DFT results

- gaseous TaCl(OiPr)4: PBE0-D3(BJ) Ta-L bond length (L bound through Cl) 2.446 Å, r_min(Ta–O), centre to ligand 1.867 Å, longest tantalum-oxygen distance from centre to ligand 1.881 Å, IAO atomic charge at the Ta centre 1.75 e, net atomic charge of the central tantalum atom by Bader partitioning 2.96 e
- gaseous TaCl(OMe)⁺, triplet, cation of: chloro(methoxo)tantalum: ωB97X-D3(BJ) distance between Ta and Cl 2.227 Å, distance between Ta and O 1.790 Å, bond angle ∠(Cl–Ta–O) 124 deg
- reaction Ta(CH3)3Cl2(g) + SiH4(g) → Ta(SiH3)(CH3)3Cl(g) + HCl(g): ωB97X-D3(BJ) reacting Ta-Cl bond length in reactant 1 2.33 Å, Mayer bond index for the Ta-Cl bond that reacts in the first reactant 1.11, Hirshfeld partial charge on the Ta atom of the first reactant 0.68 e, bond distance d(H–Si) (reactant 2, reacting bond) 1.48 Å, Mayer bond order in reactant 2 of the H–Si bond involved in the reaction 0.96
- gas-phase TaCl5 + CH3 abstraction product complex before separation into TaCl4 and CH3Cl, spin-1/2 state: ωB97X-D3(BJ) tantalum–chlorine distance for the bond that the reaction cleaves 2.66 Å, tantalum-chlorine bond order from Mayer analysis for the bond that the reaction breaks 0.37, separation of the carbon and chlorine atoms between which the reaction forms a bond 1.78 Å, Mayer bond order of the new C–Cl bond made by the reaction 0.92
- prereaction complex for the ligand exchange TaCl5(g) + SiH3N(CH3)2(g) → Ta(N(CH3)2)Cl4(g) + SiH3Cl(g), singlet state: ωB97X-D3(BJ) tantalum–chlorine distance for the bond that the reaction cleaves 2.34 Å, tantalum-chlorine bond order from Mayer analysis for the bond that the reaction breaks 1.07, silicon–nitrogen distance for the bond that the reaction cleaves 1.81 Å, silicon-nitrogen bond order from Mayer analysis for the bond that the reaction breaks 0.86, separation of the tantalum and nitrogen atoms between which the reaction forms a bond 2.41 Å, Mayer bond order of the new Ta–N bond made by the reaction 0.38
- gaseous TaCl3⁻, quartet, anion of: tantalum trichloride: ωB97X-D3(BJ) (remark: a ground state's spin is unsure) Ta(center)–Cl(ligand) distance 2.388 Å, ∠Cl–Ta–Cl 120 deg